{"formula": "In2AlAs3", "sg": "P3m1, No. 156", "xc": "GGA-PBE", "volume per atom [Å³/atom]": 27}
{"formula": "Ag2NiSn", "sg": "Pmn21, No. 31", "case": "(010) in-plane biaxial strain of -1.6%", "xc": "GGA-PBEsol", "a-axis lattice constant [angstrom]": 4.484, "cell length b [angstrom]": 4.948, "c-axis lattice parameter [angstrom]": 5.768, "mass per unit volume [g cm⁻³]": 10.20, "average nearest-neighbor distance ⟨dNN⟩ [angstrom]": 2.738, "shortest bond length from Ag to its first coordination sphere [angstrom]": 2.754}
{"formula": "Cd2Sn2S3Te", "sg": "P3m1, No. 156", "case": "in the Cd2Zn2S3Te lattice", "xc": "GGA-PBEsol", "average nearest-neighbor distance ⟨dNN⟩ [angstrom]": 2.560, "mean distance between the tin site and the 4 closest atoms [angstrom]": 2.638}
{"formula": "GeSi11", "sg": "P3m1, No. 156", "xc": "SevenNet-l3i5 (machine-learned potential)", "elastic stiffness constant C44 [GPa]": 42.72, "νH": 0.278, "Vickers hardness HV from an empirical formula [GPa]": 7.076, "aggregate compressional wave velocity VP [km s⁻¹]": 7.731, "polycrystalline shear wave velocity [km s⁻¹]": 4.284, "θD^el [K]": 517.6}
{"formula": "HfFe6Ga6", "sg": "Immm, No. 71", "case": "ε_biax = +3% in the (001) plane, all other strains zero", "xc": "LAK", "mean density of states in a window of roughly ±0.4 eV centred on EF [states/eV per atom]": 0.379, "spin polarization near the Fermi level [%]": -0.84, "maximum spin magnetic moment on a single atom [μB]": 2.626}
{"formula": "Hg2MnAlO5", "sg": "Ima2, No. 46", "xc": "PBE+U", "E_f [eV per atom]": -1.7}
{"formula": "LiAlSn2P4", "sg": "I-4, No. 82", "case": "under 3 GPa", "xc": "PBE+D3(BJ)", "calculated band-gap energy [eV]": 1.3}
{"formula": "ZnGe2O5", "sg": "P-1, No. 2", "xc": "SevenNet-0 (machine-learned potential)", "volume per atom [Å³/atom]": 11}
{"formula": "monoclinic lithium metazirconate", "sg": "C2/c, No. 15", "case": "(001) in-plane biaxial strain of -1%", "xc": "MACE-MPA-0 (machine-learned potential)", "E_strain [meV per atom]": 1.467, "avg. in-plane stress (+ = tension) [GPa]": -2.278}
{"formula": "ScIn2GaO6", "sg": "R3, No. 146", "case": "uniaxially strained by +2% along [1-100], zero transverse strain", "xc": "GGA-PBEsol", "average nearest-neighbor distance ⟨dNN⟩ [angstrom]": 2.041, "shortest bond length from Sc to its first coordination sphere [angstrom]": 2.056, "longest Sc bond length in the first coordination shell [angstrom]": 2.201}
{"formula": "In3GaTeSe3", "sg": "Pm, No. 6", "xc": "PBE+D3(BJ)", "G_Hill [GPa]": 15.43, "Young's modulus (Voigt–Reuss–Hill average) [GPa]": 38.82, "νH": 0.258}
{"formula": "Ti6GaBSb", "sg": "P-6, No. 174", "case": "uniaxial [0001] strain of +1%", "xc": "r²SCAN", "calculated band-gap energy [eV]": 0.0}
{"formula": "cubic hafnia", "xc": "GGA-PBE", "ΔE relative to P21/c [meV per atom]": 82.21}
{"formula": "L12 NbRh3", "xc": "MACE-MPA-0 (machine-learned potential)", "E_f [eV per atom]": -0.5}
{"formula": "HfZr2TiO8", "sg": "Pmm2, No. 25", "xc": "DFT-LDA", "longest Zr bond length in the first coordination shell [angstrom]": 2.432}
{"formula": "InAlO3", "sg": "R3c, No. 161", "xc": "SevenNet-l3i5 (machine-learned potential)", "G_Hill [GPa]": 91.92, "Young's modulus (Voigt–Reuss–Hill average) [GPa]": 233.1, "elastic stiffness constant C11 [GPa]": 346.6, "elastic stiffness constant C12 [GPa]": 144.8, "elastic stiffness constant C13 [GPa]": 82.44, "elastic stiffness constant C33 [GPa]": 238.7}